Computed values

[MACE-MPA-0 (machine-learned potential)] tetragonal Hf2RhCu3 [P4mm]: K0 = 131 GPa
[PET-OMAD-S (machine-learned potential)] trigonal ScZrSnN [P-3m1]: K0 = 122 GPa
[DFT-PBEsol] Mg6HgO7 [Immm]: K0 = 153 GPa
[rVV10] trigonal WRe3S6Te2 [P3m1]: K0 = 41 GPa
[PET-OMAD-S (machine-learned potential)] HfIrAuIn [F-43m]: K0 = 172 GPa
[DFT-HSE06] tetragonal ordered Sc2Hf0.5Zr0.5In [I4/mmm]: K0 = 77 GPa
[SevenNet-0 (machine-learned potential)] cubic In3BN4 [P-43m]: K0 = 149 GPa
[DFT-r2SCAN] trigonal ordered Na0.5Li0.5BeP [P-3m1]: K0 = 56 GPa
[DFT-PBEsol] LaAgMo2O8 [I-4]: K0 = 81 GPa
[DFT-PBEsol] hexagonal Zr3Ti3CoSe2 [P-62m]: K0 = 145 GPa
[PET-MAD-S 1.6 (machine-learned potential)] trigonal Ti2MoRu9 [P-3m1]: K0 = 236 GPa
[DFT-PBEsol] tetragonal ordered Mg0.4Cd0.2Zn0.4S [I-4m2]: K0 = 66 GPa
[SevenNet-0 (machine-learned potential)] cubic ScTiMn4 [F-43m]: K0 = 183 GPa
[DFT-PBEsol] trigonal ordered BeCd0.5Zn0.5Se2 [P3m1]: K0 = 65 GPa
[DFT-PBEsol] hexagonal RuNiP [P-62m]: K0 = 267 GPa
[SevenNet-l3i5 (machine-learned potential)] monoclinic Na2YSbO4 [P2/m]: K0 = 73 GPa